{"formula": "IrRuLa2B2N2", "sg": "P-4m2", "xc": "r²SCAN", "V_zz at the N nucleus [×10²¹ V/m²]": -0.56, "N-site field-gradient asymmetry parameter": 0.10, "magnitude of the N quadrupole coupling constant [MHz]": 0.278, "highest nuclear quadrupole resonance frequency of nitrogen [MHz]": 0.215}